Simulation summary

Crystal  Symmetry  Case  Functional  Remark  Result
SrMn2Sb2  P-3m1  neutral Mn vacancy, Mn-rich  r2SCAN+rVV10  -  unrelaxed formation energy 1.48 eV; change of net moment 5 μB
Ag2PbO2  C2/c  (20-1) surface, ending in half a plane of PbO2 over 2 Ag, from the bulk band edges  HSE06 hybrid DFT  -  electron affinity 3.67 eV
Ba2Ag2NiO2Se2  I4/mmm  (103) surface, ending in half a plane of OSe2 over BaAg  r2SCAN meta-GGA  -  moment within spheres of topmost atoms (Ni) 1.37 μB
NdRh3Si2  Imma  (101) surface, ending in half a plane of Rh over 2 Si  r2SCAN meta-GGA  -  surface energy 1.82 J/m²
Ag2S2O7  P-1  (001) surface, ending in O over Ag  r2SCAN meta-GGA  -  surface energy 0.27 J/m²
monoclinic HfO2  P2_1/c  In–Sn defect pair (InHf–SnHf)  r2SCAN meta-GGA  -  transition level above valence band (-1/-3) 3.96 eV
MgO  Fm-3m  Al on Mg's site next to Ga on Mg's site  r2SCAN meta-GGA  -  metastable transition level above valence band (+2/+1) 4.72 eV; metastable transition level above valence band (+1/0) 4.31 eV
Rb3PO4  Pnma  (010) face, Rb termination above O, from the bulk band edges  HSE06 hybrid DFT  -  ionization potential 4.49 eV
Sc-Ag-Ga-Al compound Sc4AgGaAl2  R-3m  (10-11) face, half a plane of Al termination above Sc and Ga  r2SCAN meta-GGA  -  work function 3.53 eV
GaAgGeSe4  I-4  (110) face, Se termination above Ge, from the bulk band edges  HSE06 hybrid DFT  -  ionization potential 6.43 eV
pyrite-type PtP2  Pa-3  Pt vacancy  r2SCAN with HSE06 band edges  further charges may be stable  zero phonon line (hole capture at charge -2) 0.84 eV; relaxation energy (hole capture at charge -2) 0.04 eV; emission peak if radiative (hole capture at charge -2) 0.81 eV; emission width at 300 K (hole capture at charge -2) 0.11 eV
HgBeTe2  I-42d  Al on Be's site  DD-RSH-CAM  -  transition level above valence band (+1/0) 2.11 eV; transition level below conduction band (+1/0) 0.02 eV